Simulation summary

compound & symmetry & system & theory & remark & ordinary weak-field Hall coefficient at 295 K (negative if electron-like) (field along a) [×10⁻¹⁰ m³/C] & ordinary weak-field Hall coefficient at 295 K (negative if electron-like) (field along c) [×10⁻¹⁰ m³/C] & ordinary weak-field Hall coefficient at 295 K (negative if electron-like) (averaged over directions) [×10⁻¹⁰ m³/C] \\
\hline
trigonal Pt$_{2}$Al$_{3}$ & P$\bar{3}$m1 & r2SCAN lattice parameters and atomic positions & HSE06 + Boltzmann transport with a constant mean free path & the same calculation in r2SCAN missed its lab check & 4.12 & 4.81 & 4.35 \\